First-principles data

NaNi3(CO3)4 (R32) was studied in r2SCAN+U, where its ΔEf equals -1.50 eV atom⁻¹.
PdInBi (F-43m) was studied in r2SCAN, where its ΔEf equals -0.32 eV atom⁻¹.
Within r2SCAN, PdTiO4 (I41md) is found to have a ΔEf of -1.86 eV atom⁻¹.
YScAu2Ge2 (P3m1) was studied in r2SCAN, where its ΔEf equals -0.85 eV atom⁻¹.
CrCo3Ni (P-1) was studied in r2SCAN, where its ΔEf equals 0.15 eV atom⁻¹.
Within r2SCAN, Y4Co4Ga (C2/m) is found to have a ΔEf of -0.22 eV atom⁻¹.
Within r2SCAN+rVV10, CsYCuCl5 (C2/c) is found to have a ΔEf of -2.08 eV atom⁻¹.
Within r2SCAN, Mg4NbPt5 (P4/mmm) is found to have a ΔEf of -0.86 eV atom⁻¹.
Within r2SCAN, ThVB4 (Cmmm) is found to have a ΔEf of -0.71 eV atom⁻¹.
Within r2SCAN+rVV10, Ba3La2YTe6 (C2/m) is found to have a ΔEf of -1.90 eV atom⁻¹.
MgTi4Te8 (R-3m) was studied in r2SCAN+rVV10, where its ΔEf equals -0.83 eV atom⁻¹.
C12H28B10Si2 (C2/m) was studied in r2SCAN+rVV10, where its ΔEf equals -0.09 eV atom⁻¹.
YCuSnSeS2 (Cmcm) was studied in r2SCAN, where its ΔEf equals -1.14 eV atom⁻¹.
Within r2SCAN, Li2HgS2 (C2/m) is found to have a ΔEf of -0.96 eV atom⁻¹.
Sr4Au2N (I4/mmm) was studied in r2SCAN, where its ΔEf equals -0.69 eV atom⁻¹.
KLi3Pa2Se6 (C2/m) was studied in r2SCAN+rVV10, where its ΔEf equals -1.50 eV atom⁻¹.